Simulation summary

Compound & Space group & System & Method & Remark & Birefringence (n_e − n_o) \\
\hline
rock-salt AgCl & Fm3̄m, No. 225 & (001) in-plane biaxial strain of +2%, no out-of-plane cell relaxation & LDA & doubtful & 0.034 \\
CdTe & - & keeping the HgTe lattice & GGA-PBEsol & - & 0.000 \\